Compound, Symmetry, Functional, Calculated E_g^dir [eV]
HfSnO4 (hafnium tin oxide), P-4m2, TPSS, 1.971
Cd2ZnS2Se, I-4m2, LDA (VWN), 0.809